Formula; Symmetry; Method; Result
SnZnS2; P63mc; r2SCAN+rVV10; "ρ 4.187 g cm⁻³; average nearest-neighbour interatomic distance 2.420 Å; unit-cell parameter a 3.821 Å; unit-cell parameter c 15.57 Å; average S-site bond length (3 nearest neighbors) 2.420 Å"
SnTiTe4; Cmc21, #36; r2SCAN+rVV10; "ρ 6.154 g cm⁻³; average nearest-neighbour interatomic distance 2.804 Å; unit-cell parameter a 3.980 Å; cell parameter along the b axis 16.27 Å; unit-cell parameter c 11.28 Å; average Ti-site bond length (8 nearest neighbors) 2.922 Å"